| crystal | symmetry | theory | bulk modulus [GPa] |
|---|---|---|---|
| YPt2Ge | Pnma | MACE-MPA-0 (machine-learned potential) | 137 |
| CaLaAgTe3 | Cmcm | MACE-MPA-0 (machine-learned potential) | 32 |